DFT results

Rb2As4O7 in C2 was studied in DFT (r2SCAN), where its calculated density equals 3.43 g/cm^3, its decomposition energy ΔEd (compound minus competing phases) equals 3 meV/atom and its cohesion energy equals 4.02 eV per atom. MnRhO3 in R3 (transition: Curie) was studied in r²SCAN+U fit to orders, where its Curie–Weiss temperature ΘCW from exchange parameters fitted to magnetic orderings equals 771 K.